Computed values

gaseous SiMe2(nPr), name: dimethyl(propyl)silicon
functional: binary-encounter-Bethe (BEB) theory on Hartree-Fock orbitals with an ωB97M-V threshold
remark: not checked against measurements
total ionization cross section at an incident electron energy of 50 eV: 16.9 Å²
total ionization cross section at an incident electron energy of 70 eV: 17.6 Å²
total ionization cross section at an incident electron energy of 100 eV: 16.9 Å²
total ionization cross section at an incident electron energy of 200 eV: 13.1 Å²
total ionization cross section at an incident electron energy of 500 eV: 7.54 Å²
total ionization cross section at an incident electron energy of 1000 eV: 4.53 Å²

Si(100)-(2×1), with one F on each dimer atom, etch step (*Si)SnF3 + HF(g) → *SiH + SnF4(g) (HF breaking the last Sn-Si back bond; once the site has reacted with 2 F2; Sn in place of the reacting Si atom), 1.18 nm² cell
functional: r2SCAN+rVV10
remark: may include the relief of strain in an etched pit
Δμ per cell along the outward normal (final minus initial surface, any gaseous product removed): 0.27 e Å

amorphous oxide with a metal composition of In:Ga:Zn = 1:3:6, O atom (bonded to 3 Ga; 2.92 Å from the defect) at an O vacancy holding one H (charge +1; as H on metal; the missing O was bonded to 1 Ga and 3 Zn; nearest metals Ga at 1.7 Å, Zn at 2.1 Å, Zn at 2.4 Å, Zn at 2.8 Å and Zn at 3.3 Å)
functional: LAK on r2SCAN geometries
remark: such values missed their lab check; a learned potential made the glass
¹⁷O C_Q: 5.09 MHz

gaseous Ir(hfac)(C2H4)⁺, doublet, cation of: (ethylene)(hexafluoroacetylacetonato)iridium
functional: ωB97X-D3(BJ)
zero-point energy: 3.368 eV